Within r²SCAN+SOC, PbMg(CO3)2 (R-3) is found to have a valence-band spin splitting Δ$_v$ of 0.00 meV, a k-linear spin-splitting coefficient of the valence band of 0.00 eV Å, an energy separation of the spin-split conduction bands of 0.00 meV and a spin-splitting parameter α of the conduction band of 0.00 eV Å.

Within r²SCAN+SOC, alpha-Ga4GeO8 (C2/m) is found to have a valence-band spin splitting Δ$_v$ of 0.00 meV, a k-linear spin-splitting coefficient of the valence band of 0.00 eV Å, an energy separation of the spin-split conduction bands of 0.00 meV and a spin-splitting parameter α of the conduction band of 0.00 eV Å.

Within r²SCAN+SOC, AuRhS$_2$ (R$\bar{3}$m) is found to have a valence-band spin splitting Δ$_v$ of 0.00 meV, a k-linear spin-splitting coefficient of the valence band of 0.00 eV Å, an energy separation of the spin-split conduction bands of 0.00 meV and a spin-splitting parameter α of the conduction band of 0.00 eV Å.

Within r²SCAN+SOC, YAg$_3$F$_6$ (R$\bar{3}$c) is found to have a valence-band spin splitting Δ$_v$ of 0.00 meV, a k-linear spin-splitting coefficient of the valence band of 0.00 eV Å, an energy separation of the spin-split conduction bands of 0.00 meV and a spin-splitting parameter α of the conduction band of 0.00 eV Å.

K5CaTaP4 (Cc) was studied in r²SCAN+SOC, where its valence-band spin splitting Δ$_v$ equals 0.00 meV, its energy separation of the spin-split conduction bands equals 10 meV and its spin-splitting parameter α of the conduction band equals 0.10 eV Å.

Within r²SCAN+SOC, C$_6$H$_6$IN (P3$_2$) is found to have a valence-band spin splitting Δ$_v$ of 2 meV and an energy separation of the spin-split conduction bands of 17 meV.

K4CdP2 (R-3m) was studied in r²SCAN+SOC, where its valence-band spin splitting Δ$_v$ equals 0.00 meV, its k-linear spin-splitting coefficient of the valence band equals 0.00 eV Å, its energy separation of the spin-split conduction bands equals 0.00 meV and its spin-splitting parameter α of the conduction band equals 0.00 eV Å.

BaBiO2(NO3) (Cm) was studied in r²SCAN+SOC, where its valence-band spin splitting Δ$_v$ equals 0.00 meV, its energy separation of the spin-split conduction bands equals 4 meV and its spin-splitting parameter α of the conduction band equals 0.07 eV Å.

Rb$_2$HAsO$_4$·6H$_2$O (Cc) was studied in r²SCAN+SOC, where its valence-band spin splitting Δ$_v$ equals 0.00 meV and its energy separation of the spin-split conduction bands equals 0.00 meV.

C$_6$H$_{16}$I$_2$N$_2$Pd (C2/c) was studied in r²SCAN+SOC, where its valence-band spin splitting Δ$_v$ equals 0.00 meV, its k-linear spin-splitting coefficient of the valence band equals 0.00 eV Å, its energy separation of the spin-split conduction bands equals 0.00 meV and its spin-splitting parameter α of the conduction band equals 0.00 eV Å.

Within r²SCAN+SOC, Cs$_8$HfMo$_6$O$_{24}$ (C2/m) is found to have a valence-band spin splitting Δ$_v$ of 0.00 meV, a k-linear spin-splitting coefficient of the valence band of 0.00 eV Å, an energy separation of the spin-split conduction bands of 0.00 meV and a spin-splitting parameter α of the conduction band of 0.00 eV Å.

C$_7$H$_5$NO$_5$ (P$\bar{1}$) was studied in r²SCAN+SOC, where its valence-band spin splitting Δ$_v$ equals 0.00 meV, its k-linear spin-splitting coefficient of the valence band equals 0.00 eV Å, its energy separation of the spin-split conduction bands equals 0.00 meV and its spin-splitting parameter α of the conduction band equals 0.00 eV Å.

sodium niobate (Pnma) was studied in r²SCAN+SOC, where its valence-band spin splitting Δ$_v$ equals 0.00 meV, its k-linear spin-splitting coefficient of the valence band equals 0.00 eV Å, its energy separation of the spin-split conduction bands equals 0.00 meV and its spin-splitting parameter α of the conduction band equals 0.00 eV Å.

Fr$_2$RbH$_3$ (I4/mmm) was studied in r²SCAN+SOC, where its valence-band spin splitting Δ$_v$ equals 0.00 meV, its k-linear spin-splitting coefficient of the valence band equals 0.00 eV Å, its energy separation of the spin-split conduction bands equals 0.00 meV and its spin-splitting parameter α of the conduction band equals 0.00 eV Å.

ordered BeI$_{1.5}$Cl$_{0.5}$ (Cm) was studied in r²SCAN+SOC, where its valence-band spin splitting Δ$_v$ equals 11 meV, its k-linear spin-splitting coefficient of the valence band equals 0.25 eV Å and its energy separation of the spin-split conduction bands equals 13 meV.

Within r²SCAN+SOC, TlCaIO$_6$ (P$\bar{3}$1c) is found to have a valence-band spin splitting Δ$_v$ of 0.00 meV, a k-linear spin-splitting coefficient of the valence band of 0.00 eV Å, an energy separation of the spin-split conduction bands of 0.00 meV and a spin-splitting parameter α of the conduction band of 0.00 eV Å.